We ran hybrid DFT (HSE06) on BiCdMgLi2Sb (Pmm2, #25) (+5.4% shear strain between [001] and [100]) and found that its calculated direct band gap is 0.822 eV, its E_strained − E_unstrained is 6.526 meV atom⁻¹ and its shear stress component is 1.522 GPa. When CuAcSO6 (P312, #149) is calculated with r2SCAN+rVV10, the net magnetization is 0.22 μB per atom. We ran LDA (VWN) on γ′-AlNi3 and found that its net magnetization is 0.08 μB per atom. Experiment gives it a saturation moment per atom of 0.0575 μB (L12). When CoV (Cmmm, #65) is calculated with vdW-DF3-opt2, the volume is 11.4 Å³/atom. We ran DFT (r2SCAN) on CaOsRuO6 (P312) (remark: doubtful) and found that its frequency of the lowest Γ-point optical mode (negative values denote imaginary frequencies) is 153.8 cm-1. We ran DFT-PBEsol on ordered Ga0.75Al0.25N (R3m, #160) and found that its volume is 11.2 Å³/atom. We ran DFT (r2SCAN) on AlGaB2N4 (R3m, #160) and found that its cell length a is 2.867 Å, its c-axis length is 28.30 Å, its crystallographic density Dx is 4.310 g/cm³, its mean distance to the closest neighbouring atom is 1.663 Å, its minimum distance from Ga to its nearest neighbors is 1.860 Å and its d_max from Ga to its first coordination shell is 1.933 Å. We ran DFT (LDA) on ε-Co3N and found that its net magnetization is 0.57 μB per atom. When GaCo3Mg2 (R-3m, #166) (+2% biaxial strain in the (0001) plane, other dimensions held) is calculated with DFT-PBEsol (remark: without LO-TO splitting), the highest Γ-point phonon frequency is 321 cm-1. We ran DFT-PBEsol on Cu2AuSiS4 (I-42m, #121) and found that its density of states within about 0.2 eV of the Fermi energy is 0.650 states/eV per atom, its VRH shear modulus G is 27.52 GPa, its polycrystalline Young's modulus (Hill) is 75.15 GPa, its elastic stiffness constant C11 is 117.4 GPa, its elastic stiffness constant C12 is 90.39 GPa and its elastic stiffness constant C13 is 78.80 GPa. When Cu4CdCaO6 (Pmm2, #25) (-3% biaxial strain in the (100) plane) is calculated with hybrid DFT (HSE06), the volume is 11.6 Å³/atom. We ran hybrid DFT (HSE06) on Ga2MnS2O2 (C2, #5) (remark: not the ground state; doubtful: two programs disagree under PBEsol) and found that its highest spin magnetic moment among all atomic sites is 4.311 μB.